First-principles data

RbRaF6 (space group P3); DFT (PBEsol) (remark: doubtful: the cells may differ in a second way, such as a distortion that only some of them made, so their differences needn't come from the stated change); mean density of states in a window of roughly ±0.4 eV centred on EF 0.396 states/eV per atom
Si7C6Ge (space group R3m), at 3 GPa; r2SCAN+rVV10; volumetric change -5.118 %
GdSnO (space group P4/nmm); PBEsol+SOC; mean density of states in a window of roughly ±0.2 eV centred on EF 0.221 states/eV per atom; maximum local spin moment 6.721 Bohr magnetons; magnitude of the largest atomic orbital magnetic moment 0.026 Bohr magnetons
FeS2I (space group C2/m), +4.5% biaxial strain in the (001) plane, other dimensions held; HSE06 hybrid DFT; maximum local spin moment 1.315 Bohr magnetons
Y4SnPTe2 (space group Imma); DFT (PBEsol); mean density of states in a window of roughly ±0.4 eV centred on EF 0.286 states/eV per atom; polycrystalline shear modulus in the Voigt-Reuss-Hill approximation 40.82 GPa; Young's modulus E in the Hill approximation 102.3 GPa; ν (Hill average) 0.253; longitudinal wave velocity of the polycrystalline aggregate 4.588 km s⁻¹; speed of sound (shear waves, polycrystal) 2.639 km s⁻¹
trimanganese silicide (space group Pm-3n); DFT (PBEsol); spin polarization around the Fermi energy 31.78 %; polycrystalline shear modulus in the Voigt-Reuss-Hill approximation 114.6 GPa; Young's modulus E in the Hill approximation 301.3 GPa; elastic tensor component C11 450.1 GPa; elastic tensor component C12 181.5 GPa; elastic tensor component C44 103.0 GPa
Co3GaGe2 (space group P6/mmm); HSE03; mean density of states in a window of roughly ±0.2 eV centred on EF 0.233 states/eV per atom; spin polarization around the Fermi energy -21.83 %; maximum local spin moment 0.482 Bohr magnetons
Sr2AuAl (space group Amm2); r2SCAN meta-GGA; speed of sound (shear waves, polycrystal) 1.543 km s⁻¹; θD^el 162.9 K
Cu5Pt7 (space group P3m1); EAM (force field); volume per atom 13.5 Å³ per atom
lutetium oxide fluoride (space group R-3m); SevenNet-0 (machine-learned potential); polycrystalline shear modulus in the Voigt-Reuss-Hill approximation 68.20 GPa; Young's modulus E in the Hill approximation 176.3 GPa; elastic tensor component C11 248.7 GPa; elastic tensor component C12 104.8 GPa; elastic tensor component C13 98.27 GPa; elastic tensor component C33 187.7 GPa
Ti2CrAg (space group P4/mmm); RPA@r2SCAN; E_form 0.03 eV atom⁻¹
PtNi7B4 (space group Cmm2); r2SCAN+rVV10; mean density of states in a window of roughly ±0.4 eV centred on EF 0.608 states/eV per atom
B2PAs (space group I-42d); GFN1-xTB (tight binding); volume per atom 12.5 Å³ per atom
Ag4Mg5Al (space group P4/mmm); vdW-DF-cx; mean density of states in a window of roughly ±0.2 eV centred on EF 0.289 states/eV per atom
copper(II) oxide (space group Cmce), -0.5% uniaxial strain parallel to [100]; MACE-MPA-0 (machine-learned potential) (remark: doubtful: it relaxed to a cell whose proportions differ from the given one's by over 8%); strain-induced change in total energy 0.245 meV per atom; uniaxial stress σ (positive in tension) -1.411 GPa
LiAg2SbCl6 (space group R3); WC; me* 1.01 m_0